Compound; Space group; Functional; DOS near EF (about ±0.4 eV) [states/eV per atom]
monoclinic WSnS4; Cm; HSE06; 0.201
tetragonal Pt6AlGa; I-42m; BEEF-vdW; 0.536